DFT results

GGA-PBEsol predicts that a substitutional Mg impurity at the Sc site in Sc-Hf-Pt compound ScHf2Pt2 [P4/mbm, #127] (1/6 substitution) has a ΔE_sub of 0.18 eV.
GGA-PBEsol predicts that a substitutional Si impurity at the Ga site (site 2 of 3) in InGa3Sb4 (indium gallium antimonide) [Pm, #6] (1/12 substitution) (remark: doubtful) has a ΔE_sub of 1.07 eV.